First-principles data

one-shot HSE06 on r2SCAN+rVV10 orbitals and geometries run on free-standing (101) slab of polar orthorhombic (Pca21) ZrO₂ with 8 cation layers, polar axis c, with 1 H2O taken up on each face per 37 Å² cell (remark: not checked against measurements; includes the effect of the field from its faces' net charge; it may have no barrier to the lower form; only metastable) finished: excess energy per surface area (mean of both faces, relative to the crystal and free H2O at 0 K) = 0.898 J/m²
one-shot HSE06 on r2SCAN+rVV10 orbitals and geometries run on free-standing (101) slab of monoclinic (P21/c) HfO₂ with 3 cation layers, bare (remark: not checked against measurements; the film left that phase as it relaxed, and what it became depends on the search) finished: excess energy per surface area (mean of both faces, relative to the crystal) = 1.153 J/m², energy relative to the bulk monoclinic (P21/c) phase = 979.5 meV per cation